W3MoSe8 in Pmm2, +2% biaxial strain in the (010) plane, other dimensions held; PBE+D3(BJ); energy relative to the unstrained cell 10.67 meV/atom; mean in-plane stress, positive in tension 4.342 GPa